monoclinic Bi4PO4Cl (010) (C2/m, No. 12), film 5.7 angstroms in thickness
functional: vdW-DF-C09
remark: doubtful: it includes the strain energy of another functional's geometry
surface energy: 0.93 J m⁻²

rhombohedral aluminum carbide (11-20), film 5.0 angstroms in thickness
functional: PET-OMat-S (machine-learned potential)
surface energy: 1.93 J m⁻²

alpha-PbO2-type tin dioxide (100), film 9.6 angstroms in thickness
functional: PBEsol+D3(BJ)
remark: doubtful: it includes the strain energy of another functional's geometry
surface energy: 1.94 J m⁻²

Co3Fe (Pm-3m), (111) surface, 8.0 Å film
functional: PBEsol
surface energy: 2.52 J m⁻²